β-Si3N4(0001) with surface group densities of 6.0 nm⁻² (OH) and 6.0 nm⁻² (NH), bis(dimethylamino)dimethylsilane adsorbed, in-plane cell area 1.50 nm² | r²SCAN+rVV10 (remark: the slab has a lower form) | dipole moment change per cell upon adsorption (positive end outward = positive): 0.75 e Å | zero-point energy correction to the adsorption energy: 0.02 eV | ΔS_ads (harmonic, 250 °C, 1 bar): -194 J/(mol K)
a-SiO2 with 4.1 F/nm², aniline adsorbed, in-plane cell area 1.45 nm² | r²SCAN+rVV10 (remark: one patch of a glass that a learned potential made; the slab has a lower form) | dipole moment change per cell upon adsorption (positive end outward = positive): 0.18 e Å | zero-point energy correction to the adsorption energy: 0.03 eV | ΔS_ads (harmonic, 250 °C, 1 bar): -169 J/(mol K)